formula; symmetry; case; theory; remark; result
aqueous cleavage of the Si-O bond of Si(C3H7)(OH)2-OSiH3 (a cluster model of a low-k film or a silane's monolayer) by water; -; 3 additional explicit water molecules, pure water, associative mechanism; ωB97M-V/SMD//B3LYP-D4; this method missed its lab check; "ΔG‡(25 °C, largest rise from reactants or any earlier minimum) 114.6 kJ/mol; decadic logarithm of the Eyring–Polanyi rate per bond in s⁻¹ at 25 °C in neat water -7.3"
clean Ru(0001); -; "N atom (in C2H6N; bonded to 2 C, and to 2 Ru of the surface) of reacted Ta(NMe2)5 (split into C8H24N4Ta (on Ru) and C2H6N (on Ru)), surface coverage 0.99 nm⁻²"; PBEsol ΔSCF on r2SCAN+rVV10 geometries; "not checked against measurements; other products may be lower"; N 1s XPS chemical shift vs. the mean for inequivalent N atoms bonded to 2 C and Ta in gas-phase Ta[N(CH3)2]5 (adsorbate-free surface work function added) 0.90 eV
amorphous phase of In-Ga-Zn-O with 1:4:1 cation stoichiometry; -; "Ga atom (bonded to 5 O; 2.85 Å from the defect) at interstitial H (charge -1; as H on metal; nearest metals Ga at 1.6 Å, Ga at 1.7 Å, Ga at 2.9 Å, Ga at 3.1 Å and Ga at 3.2 Å)"; LAK on r2SCAN geometries; "such values missed their lab check; a learned potential made the glass; usually not the lowest form at this charge"; ⁷¹Ga quadrupole coupling C_Q (eQV_zz/h) 9.2 MHz
FE Hf0.5Zr0.5O2(001) (Pca2_1) between Si-terminated CoSi2(001) plates with no voltage across them; -; monodomain ordered-alloy film 10 cation layers thick, fluorite-type CoSi2 strained into registry with it, atomically sharp interfaces, cubic fluorite taken as zero polarization; RPBE on r2SCAN+rVV10 geometries; "the same calculation in HSE06 missed its lab check; the electrode is strained by up to 5.1%"; "Φn (P pointing away from the interface) 1.38 eV; EC − EF at the interface that the polarisation points towards 1.34 eV; Schottky barrier for holes ΦBp (P away from the contact) 2.75 eV; Schottky barrier for holes ΦBp (P toward the contact) 2.79 eV"
α-cristobalite SiO2(101) with 4.9 single silanols per nm²; -; "Cl atom (bonded to B; accepting an H bond from O; one of 2 alike) of intact adsorbed BCl3, coverage 0.61 per nm²"; r2SCAN ΔSCF on r2SCAN+rVV10 geometries; not checked against measurements; "ΔEB(Cl 2p3/2) relative to B-bonded Cl in BCl3 gas -1.86 eV; initial-state contribution to the Cl 2p3/2 core-level shift relative to Cl bonded to B in gas-phase BCl3 -1.02 eV; final-state term of ΔBE(Cl 2p3/2) vs. gas-phase BCl3 (reference Cl bonded to B) -0.84 eV"
FSG dielectric (SiOF) with [F] = 7 at.% (Si36F8O68); -; one Ar atom, diffusion bottleneck in one simulation cell, ring of 8 Si + 8 O, center 1.76 Å from the nearest unperturbed host atom, closest contact d(Ar–F) = 2.62 Å; transition-state theory on r2SCAN+rVV10; "not checked against measurements; the glass is a bond-switching model; may hold only below about 10^5 Pa; uncertain by an order of magnitude or more; a real film may be far more permeable"; decadic logarithm of the gas permeability coefficient in mol·m⁻¹·s⁻¹·Pa⁻¹ for that cell at infinite dilution and 25 °C -30.3
Ba2Pd5Ge4; Cmce; r²SCAN geometry, c < a < b setting; LAK; -; vF (Fermi-surface average) 4.28 ×10⁵ m/s
clean Cu(111); -; "Fe atom (in C4FeO4; bonded to 4 C, and to 3 Cu of the surface) of reacted Fe(CO)5 (split into C4FeO4 (on Cu) and CO (on Cu)), surface coverage 1.14 nm⁻²"; r2SCAN ΔSCF on r2SCAN+rVV10 geometries; "not checked against measurements; other products may be lower; less sure for a transition metal in a compound"; "Fe 2p3/2 CLS relative to Fe coordinated to 5 C in an isolated Fe(CO)5 molecule, with the pre-adsorption surface work function added -3.40 eV; initial-state contribution to ΔCEBE(Fe 2p3/2) w.r.t. Fe bonded to 5 C in an isolated Fe(CO)5 molecule, with the work function φ of the adsorbate-free slab added -0.61 eV; screening contribution to the Fe 2p3/2 binding energy shift with respect to Fe bound to 5 C in gaseous Fe(CO)5, with the work function of the adsorbate-free surface added -2.79 eV"
pristine (001) facet of monoclinic-phase WO3; -; ordered monolayer of the carboxylic acid C19H38O2 (R-COOH → RCOO* + H*, R = octadecyl, H* on a surface anion), coverage 3.69 molecules nm⁻², 2 per surface cell; BEEF-vdW on rev-vdW-DF2 geometries; "not checked against measurements; protons moved, so the layer isn't quite the equation's product"; energy change per molecule on reaction of the gas with the uncoated surface (negative if energy is released) -2.10 eV
wurtzite AlN; P63mc; (H_{i}–N_{i}) defect complex, charge state -2, Cs symmetry; HSE06 at r2SCAN's lattice; -; "average distance between the defect H and its 2 neighbouring Al atoms in a supercell of 72 lattice sites sampled at a single k-point 1.761 Å; d(N–N) at the defect (72-site cell, 1 k-point) 1.521 Å"
reaction NbH3Cp2(g) + 43/12 SiH2I2(g) → NbSi2(s) + 19/12 SiI4(g) + 10/3 CH3CCH(g) + 3 H2(g) + 5/6 HI(g); -; -; optB88-vdW//rev-vdW-DF2; this method missed its lab check, putting depositions too far uphill; "ZPE-uncorrected reaction energy (electronic energies only) 4.07 eV; free energy of reaction, ΔGr, at 200 °C and a partial pressure of 1 bar for each gas 1.15 eV; free energy of reaction, ΔGr, at 300 °C and a partial pressure of 1 bar for each gas 0.56 eV; free energy of reaction, ΔGr, at 400 °C and a partial pressure of 1 bar for each gas -0.02 eV"
β-Si3N4; -; Se_{N} defect, charge +1, on the N site with 3 Si at 1.73 to 1.74 Å, atom: Si with 4 N at 1.68 to 2.13 Å and 1 Se at 2.31 Å, 2.3 Å from the defect; PBEsol ΔSCF on r2SCAN geometries; "such values missed their lab check; the frozen core may make Si's shifts 10 to 20% too large"; Si 2p core-level binding energy shift from the defect-free crystal 0.77 eV
non-crystalline InGaZnO4 formed by cooling at 270 kelvin per picosecond; -; "O atom (bonded to 1 In, 1 Ga and 1 Zn; 3.62 Å from the defect) at an O vacancy (charge 0; the missing O was bonded to 1 In, 1 Ga and 2 Zn; nearest metals Ga at 1.7 Å, In at 1.8 Å, Zn at 2.5 Å, Zn at 2.6 Å and Ga at 3.4 Å)"; HSE06 on r2SCAN geometries; "such values missed their lab check; a learned potential made the glass"; electric quadrupole coupling constant C_Q of the O-17 nucleus -4.72 MHz
a free-standing (001) film of 2 cation layers cut from polar orthorhombic (Pca21) ZrO2; -; polar axis c, with 2 × (O replaced by 2 F) on each face per 27 Å² cell, faces named by its polarization as cut; r2SCAN+rVV10; not checked against measurements; total energy of the corresponding bulk phase relative to the bulk m-phase (P21/c) 34.8 meV per cation
gaseous CFClBr2; -; name: dibromochlorofluoromethane; r2SCAN-D4//ωB97X-D3(BJ); this method's mean absolute error is over its lab check's limit; ionization energy without geometry relaxation 10.26 eV
amorphous In-Ga-Zn oxide (In:Ga:Zn = 10:1:1); -; In atom (bonded to 6 O at 2.09 to 2.27 Å), defect-free, quenched sample 3; r2SCAN; "such values missed their lab check, which had only other elements; a learned potential made the glass"; "nuclear quadrupole interaction constant C_Q(¹¹⁵In) 232 MHz; electric field gradient asymmetry parameter 0.27"
hydroxylated monoclinic HfO2(-111) surface (2.3 terminal OH/nm², 2.3 bridging OH/nm²); -; "C atom (in C10H10ClHf; bonded to H, 2 C and Hf; one of 10 alike) of the adsorbed product of the step O-H* + HfCp2Cl2 → O-Hf(C5H5)2Cl* + HCl, surface coverage 0.76 nm⁻²"; r2SCAN on r2SCAN+rVV10 geometries; the product may have lower forms; "Bader effective charge of carbon in the ground state -0.14 e; Bader charge of C with the core hole (hole charge included) -1.28 e; adsorbate Bader electron gain in the core-hole state (overstates charge transfer) 0.14; spread of initial-state C 1s binding-energy shifts over like sites (maximum minus minimum) 0.39 eV"
NiSi; Pnma; Si lattice sites left vacant at random, 12% of Si sites, equivalent to 6.2 per 100 total lattice sites, no thermal vibrations, isotropic average; r2SCAN + Kubo-Greenwood on PBEsol geometries; "not checked against measurements; many defects may have changed form on relaxing; a cell changed shape, which a film might not allow"; "ρ0 91.7 micro-ohm cm; ρ_res/c (c = defect concentration) 15 μΩ cm per % of sites"
the sublimation Al2(mmp)2Cl4(s) → Al2(mmp)2Cl4(g); -; molecular crystal, space group P21/c, 2 formula units per primitive cell, hypothetical packing copied from the Ga analogue; rev-vdW-DF2; "this method missed its lab check on differences between like compounds; this functional's sublimation energies depend on the pseudopotentials"; "static energy of sublimation ΔE_sub, phonons and molecular vibrations excluded 150.4 kJ/mol; subl. enthalpy (298 K, ΔE_static − 2RT approximation) 145.5 kJ/mol; energy required to separate the crystal into isolated molecules frozen at their crystal geometry 154.4 kJ/mol; intramolecular energy change on going from the crystal conformation to the relaxed gas-phase conformation -4.0 kJ/mol"
one added water molecule (whole or as two hydroxyls) in amorphous Ga-Zn oxide (Ga:Zn = 1:5); -; charge 0, as two hydroxyls, with O bonded to Ga at 1.90 Å, Zn at 2.01 Å, Zn at 2.10 Å, and O bonded to Zn at 1.95 Å, Zn at 2.06 Å; r2SCAN; a learned potential made the glass; "harmonic frequency of the defect's highest localized mode with the host clamped 3624 cm^-1; ⟨q_Bader⟩ of those O atoms -1.29 e"
Ga/F co-substituted polar orthorhombic ZrO2, Ga at 6.25% of the cation sublattice and F at 3.12% of the anion sublattice; -; 0 GPa, one Zr30Ga2O62F2 quasirandom supercell, spatially uniform +P to −P switching, tetragonal pathway; r2SCAN; not checked against measurements; "energy barrier for polarization reversal 34.6 meV per formula unit; energy of the switched state relative to the initial state, with the dopant sites unchanged 24.2 meV per formula unit; Ps along c (ΔP/2) 42.4 μC/cm2"
Si; Fd-3m; periodically ordered alloy containing 1 Ge_Si per 32 Si lattice sites, electrically neutral I-43m cell of Si31Ge, shear loading along [11-2] on (111), fully relaxed apart from the imposed shear; HSE06 on r2SCAN geometries; "not checked against measurements; a rough estimate, from a coarse k-mesh; earlier instabilities weren't tested"; theoretical shear strength estimated at the r2SCAN peak-stress strain 9.63 GPa
gaseous MnCl2⁻; -; quintet, anion of: manganese dichloride; ωB97X-D3(BJ); -; "distance from central Mn to ligand Cl 2.232 Å; bond angle ∠(Cl–Mn–Cl) 180 deg"
TiCl4 adsorbed on GaAs(100)-(2×2), ending in As dimers with one H each; -; non-dissociative adsorption, θ = 0.78 nm⁻²; r2SCAN+rVV10; -; "shortest adsorbate–surface Ti–As distance 2.65 Å; maximum change in Ti–Cl bond length upon adsorption 0.150 Å"